{"compound": "outward diffusion of H at the stepped Rh(211) surface", "system": "the most weakly bound atom of an adsorbed layer of 9.9 H atoms/nm² (7 per cell), with the others left on the surface, from its most stable site 2.15 to 4.3 Å deep to that up to 2.15 Å deep", "method": "RPBE on rescaled rev-vdW-DF2 geometries", "remark": "not checked against measurements", "overall activation barrier Ea (not ZPE-corrected) [eV]": 0.33}
{"compound": "β-Si3N4(0001) with respective NH2 and NH surface densities of 6.0 and 6.0 nm⁻²", "system": "reaction Si-N-H* + Ti(NMe2)4 → Si-N-Ti(NMe2)3* + HNMe2 (next cycle's ligand exchange; following N-H* + SiCl4 → N-SiCl3* + HCl and then N-SiCl3* + NH3 → N-SiCl2(NH2)* + HCl and then N-SiCl2(NH2)* + NH3 → N-SiCl(NH2)2* + HCl and then N-SiCl(NH2)2* + NH3 → N-Si(NH2)3* + HCl; the grafted Si is bonded to one NH of the surface), cell area 1.50 nm²", "method": "HSE06-D3(BJ)//r2SCAN+rVV10 with a ωB97M-V cluster correction", "remark": "r2SCAN+rVV10 missed its lab check on barriers; includes a rearrangement after desorption", "maximum rise in energy from any state to a later one on the full reaction and desorption profile [eV]": 0.80}